Simulation summary

| formula | symmetry | method | average Zn vibrational frequency ω<sub>av</sub> [cm^-1] | average S vibrational frequency ω<sub>av</sub> [cm^-1] |
|---|---|---|---|---|
| ZnS | P3m1 | r²SCAN | 151 | 278 |